We ran DFT-r2SCAN on Sn₃RhY (space group I4mm) and found that its reflectance (450 nm) is 57 %, its reflectance (550 nm) is 60 %, its reflectance (633 nm) is 58 % and its reflectance (650 nm) is 58 %.
When LaIrSn3 (space group I4mm) is calculated with DFT-r2SCAN, the reflectance (450 nm) is 53 %, the reflectance (550 nm) is 53 %, the reflectance (633 nm) is 54 % and the reflectance (650 nm) is 55 %.